Computed values

Nb2WB2 (P4/mbm); r²SCAN; bulk modulus 286 GPa
P63/mmc BN(0001) on F-43m GaP(111)A, fit 3; r2SCAN+rVV10; work of separation 0.372 J/m²; shortest distance across 3.35 Å; interface dipole -0.407 eV